crystal	case	method	remark	gain in potential energy (at 0.8 fs) [eV]	gain in potential energy (at 5 fs) [eV]	gain in potential energy (at 9.2 fs) [eV]	gain in potential energy (at 13.4 fs) [eV]	gain in potential energy (at 17.7 fs) [eV]	gain in potential energy (at 22.2 fs) [eV]
chlorinated monoclinic-phase HfO2(-111), 2.3 nm⁻² terminal Cl plus 6.9 nm⁻² bridging Cl	one impact of a neutral 50 eV Ar atom, θ_i = 0°, aim point 0.1 Å off the centre of the largest gap between the top atoms, impact parameters 0.14 Å to O (0.6 Å below the top) and 1.89 Å to Hf (0.1 Å below the top), T = 0 K, depth zero at the host's topmost atom and positive inward	r²SCAN molecular dynamics	one trajectory, not a mean	-0.02	0.04	0.47	1.91	4.63	7.62